{"formula": "TiAl3", "sg": "I4/mmm, no. 139", "case": "substitutional Co impurity at the Ti site (Co_Ti), D0₂₂ phase", "xc": "r²SCAN", "remark": "not checked against measurements; it's magnetic in only some functionals", "defect formation energy relative to the lowest-energy Co site at the Al-rich limit where a native defect becomes spontaneous [eV]": 0.00, "defect formation energy relative to the lowest-energy Co site at the Ti-rich limit where a native defect becomes spontaneous [eV]": 0.84, "formation energy relative to the most stable Co site, at the midpoint of the chemical potential range [eV]": 0.00}
{"formula": "TiSi2", "sg": "Cmcm, no. 63", "case": "substitutional Co impurity at the Ti site (Co_Ti)", "xc": "GGA-PBEsol", "remark": "not checked against measurements", "defect formation energy relative to the lowest-energy Co site at the Ti-rich limit where a native defect becomes spontaneous [eV]": 2.94, "defect formation energy relative to the lowest-energy Co site at the Si-rich limit where a native defect becomes spontaneous [eV]": 0.00, "formation energy relative to the most stable Co site, at the midpoint of the chemical potential range [eV]": 1.05}
{"formula": "AlRu", "sg": "Pm-3m, no. 221", "case": "substitutional Co impurity at the Al site (Co_Al)", "xc": "GGA-PBEsol", "remark": "not checked against measurements; it's magnetic in only some functionals", "defect formation energy relative to the lowest-energy Co site at the Ru-rich limit where a native defect becomes spontaneous [eV]": 0.00, "defect formation energy relative to the lowest-energy Co site at the Al-rich limit where a native defect becomes spontaneous [eV]": 2.01, "formation energy relative to the most stable Co site, at the midpoint of the chemical potential range [eV]": 0.87}
{"formula": "Ni2Si", "sg": "Pnma, no. 62", "case": "substitutional Co impurity at the Si site (Co_Si)", "xc": "RPBE", "remark": "not checked against measurements", "defect formation energy relative to the lowest-energy Co site at the Ni-rich limit where a native defect becomes spontaneous [eV]": 0.32, "defect formation energy relative to the lowest-energy Co site at the Si-rich limit where a native defect becomes spontaneous [eV]": 3.38, "formation energy relative to the most stable Co site, at the midpoint of the chemical potential range [eV]": 1.85}
{"formula": "ZrSi2", "sg": "Cmcm, no. 63", "case": "substitutional Co impurity at the Si site (Co_Si), Si site, Wyckoff 4c, nearest neighbor Si, dNN = 2.39 Å", "xc": "GGA-PBEsol", "remark": "not checked against measurements; it's magnetic in only some functionals", "defect formation energy relative to the lowest-energy Co site at the Zr-rich limit where a native defect becomes spontaneous [eV]": 0.04, "defect formation energy relative to the lowest-energy Co site at the Si-rich limit where a native defect becomes spontaneous [eV]": 2.14, "formation energy relative to the most stable Co site, at the midpoint of the chemical potential range [eV]": 0.04}
{"formula": "ZrAl3", "sg": "I4/mmm, no. 139", "case": "substitutional Co impurity at the Al site (Co_Al), Al site (4c) in the ZrAl3-type structure", "xc": "GGA-PBEsol", "remark": "not checked against measurements", "defect formation energy relative to the lowest-energy Co site at the Al-rich limit where a native defect becomes spontaneous [eV]": 1.03, "defect formation energy relative to the lowest-energy Co site at the Zr-rich limit where a native defect becomes spontaneous [eV]": 0.00, "formation energy relative to the most stable Co site, at the midpoint of the chemical potential range [eV]": 0.00}